First-principles data

Calculations on a Ga atom (with a share of the trapped electrons; neighbours O at 1.82, 1.91 and 2.03 Å; nearest metal Zn at 2.49 Å; 2.35 Å from the defect) at an O vacancy (charge 0; the missing O was bonded to 2 Ga and 1 Zn; nearest metals Ga at 2.1 Å, Ga at 2.4 Å, Zn at 2.6 Å, In at 3.6 Å and In at 3.6 Å) in a-InGaZnO$_4$ at a low density of 4.75 g/cm³ with r²SCAN (remark: a learned potential made the glass) yield a number of s electrons gained within the atom's sphere on introducing the defect of 0.09.